First-principles data

Formula, Space group, System, Functional, Result
Gd2Pd7Si3, P6/mmm, -, PBE+U, maximum local spin moment 6.940 μ_B
Pb3S2Se, P-3m1, "+1.5% strain along [11-20], no Poisson relaxation", WC, calculated E_g (direct) 0.208 eV